A C atom (bonded to H, 2 C and Hf; one of 5 alike) of intact adsorbed HfCp(NMe2)3 on dried a-SiO₂ with strained, exposed Si atoms and 1.4 free OH groups per nm² (surface coverage 0.69 nm⁻²) was studied in HSE06 ΔSCF on r2SCAN+rVV10 geometries (remark: its lab check passed, but had no case like this; one small patch, and a learned potential made the glass; the surface is metastable, as it has a lower form; partly dissociated, with a bond stretched by over 18%), where its core-level C 1s binding energy (from the vacuum level of the adsorbate-free surface, calibrated to one measured line) equals 291.10 eV.
The reaction [CH3O3S]* + MoCl5 → Cl* + [CH3O3S]MoCl4* at a full inhibitor layer of methanesulfonic acid (bound by MeSO3H → CH3SO3* + ½ H2; 5.9 per nm²) on bare Mo(110) (1.54 nm² cell, gas at 10 Pa) was studied in transition-state theory on optB88-vdW//r2SCAN+rVV10 (remark: not checked against measurements; each molecule is taken to wait as the bound ion; from a constrained structure, not a true saddle; includes a rearrangement of the surface; the adsorbed precursor is ionized, so this holds only at about one per cell; the top may be a constrained point on the way into the layer; with estimated vibrations), where its Arrhenius activation energy of the reaction from the adsorbed state (400 °C) equals 1.36 eV, its log10 of the rate constant of the reaction from the adsorbed state in s⁻¹ (400 °C) equals 1.8 and its log10 of the forward rate per site in s⁻¹, ignoring the reverse reaction (400 °C) equals -1.6.
The etch step Br2(g) → Br (on 1 In and 1 Zn) + Br (on 1 O) (Br2 breaking its Br-Br bond) on bare amorphous InGaZnO4 (1.16 nm² cell) was studied in transition-state theory on HSE06-D3(BJ)//r2SCAN+rVV10 (remark: not checked against measurements; a lower path may exist; one patch of a glass that a learned potential made), where its log10 of the rate constant of crossing the barrier in s⁻¹ (from an intermediate, 25 °C) equals 4.1, its log10 of the rate constant of crossing the barrier in s⁻¹ (from an intermediate, 250 °C) equals 7.6 and its log10 of the rate constant of crossing the barrier in s⁻¹ (from an intermediate, 600 °C) equals 9.5.
Within PBE0-D3(BJ)//ωB97X-D3(BJ), NH₂⁻ formation via the gas-phase ion-pair process Ga(NH₂) + e → NH₂⁻ + Ga⁺ + e (remark: not checked against measurements) is found to have a thermochemical threshold energy at 0 K of 9.07 eV.
Within PBEsol ΔSCF on r2SCAN+rVV10 geometries, a C atom (bonded to 3 C and Ru; one of 2 alike) of intact adsorbed Ru(EtCp)2 on bare Ru(0001) surface (surface coverage 0.99 nm⁻²) (remark: its lab check passed, but had no case like this; at best metastable, as a reacted form is lower; the hole is probably overscreened in this small cell; a charge-transfer final state, so the main line may lie higher) is found to have a core-level C 1s binding energy (from the Fermi level, calibrated to one measured line) of 285.37 eV.
Substitutional Mg (MgSi) in Si-I (q = -2) was studied in r2SCAN, where its distance from Mg to Si (the 4 nearest Si) equals 2.50 Å and its stretching force constant between Mg and Si (the 4 nearest Si) equals 6.1 eV/Å².
The reaction Hf-O + H2 → Hf-H + H-O of one molecule with one Hf-O bond in HfO₂ glass (for one 2.17 Å bond chosen as representative, with 7 O around the Hf under attack and 4 Hf around the leaving O, at 101°, 106° and 130° to the bond) was studied in r2SCAN+rVV10 (remark: a learned potential made the glass; other bonds change too; the attacked bond doesn't fully break), where its zero-point correction to the reaction energy (from the free gas and the empty glass) equals 0.25 eV.
The reaction C2H2(g) → C2H2* (addition to dangling bonds; one C atom bonds to each site) at the two atoms of one dimer (bare Si and bare Si) on otherwise H-covered 3C-SiC(001)-2×1 (A = 1.52 nm² per surface cell) was studied in transition-state theory on RPBE//r2SCAN+rVV10 (remark: r2SCAN+rVV10 missed its lab check on barriers; a barrierless path may exist; its electronic state is in doubt; the saddle may be that of another motion), where its log10 of the rate of crossing the barrier in s⁻¹ (from the gas at 1 Torr, per free site, 1600 °C) equals 3.4.
The N-N pair (NO–NO) in alpha-Al₂O₃ (charge +1, spin 1/2, about C1 symmetry, nucleus: Al with 5 O at 1.85 to 1.97 Å and 1 N at 2.04 Å, 2.04 Å from the atom with the most spin) was studied in HSE06, where its quadrupole coupling eQVzz/h of ²⁷Al equals 3.04 MHz, its field-gradient asymmetry η equals 0.67, its net spin on the atom (in its Voronoi cell) equals 0.003 electrons, its net s spin on the atom (in its PAW sphere) equals -0.001 electrons, its net p spin on the atom (in its PAW sphere) equals -0.001 electrons and its net d spin on the atom (in its PAW sphere) equals 0.002 electrons.
Within r2SCAN+rVV10, SiCl4 adsorbed on Ge(100)-p(2×2) (bare surface, buckled dimers) (A = 1.28 nm² per cell) is found to have a change in the cell's dipole moment on adsorption (positive if its positive end points outward) of 0.14 e Å, a zero-point correction to the adsorption energy of 0.01 eV and a harmonic entropy of adsorption (250 °C, 1 bar) of -144 J/(mol K).